{"compound": "initially clean Al(110) surface with Cl at a coverage of 4.4 × 10¹⁴ cm⁻²", "system": "recoil ejection of Cl from the surface, outermost Cl atom with 1 Cl-Al bond to the surface, recoil along the outward surface normal, 0.90 nm² cell, 0 K", "method": "r2SCAN molecular dynamics", "remark": "this method missed its lab check on differences between elements' cohesive energies", "threshold recoil energy [eV]": 4.96, "ratio of the threshold recoil energy to the frozen-atom removal energy": 1.31}